DFT results

* polar orthorhombic (Pca21) Hf0.5Zr0.5O2 with Ge on 6.25% of the cation sites, (001) film at -3% biaxial strain, one quasi-random Hf15Zr15Ge2O64 cell: DFT (LDA) (remark: not checked against measurements) theoretical band-gap energy (counting any defect levels) 3.6 eV
* amorphous 1:3:6 indium-gallium-zinc oxide, Zn atom (bonded to 5 O at 1.87 to 2.23 Å), undefected host, quenched structure no. 1: LAK on r2SCAN geometries (remark: such values missed their lab check; a learned potential made the glass) nuclear quadrupole coupling constant C_Q of ⁶⁷Zn -22.9 MHz
* amorphous InGaZnO4 (cooled at 270 K/ps), O atom (neighbours Ga at 1.86 Å (which has 4 O), In at 2.10 Å (5 O), In at 2.15 Å (5 O)), defect-free, quenched sample 1: DFT-r2SCAN (remark: not checked against measurements; a learned potential made the glass) initial-state O 1s core-level binding energy shift relative to the O average in the defect-free film -0.27 eV
* amorphous TiO2 with one added Mo atom, ground-state site in each structural model, averaged over models: PBEsol on r2SCAN geometries (remark: not checked against measurements; a learned potential made the glass; charge or spin leaves the guest in some cells; an electronic state is unsure) (5+/4+) level relative to the valence band maximum 2.09 eV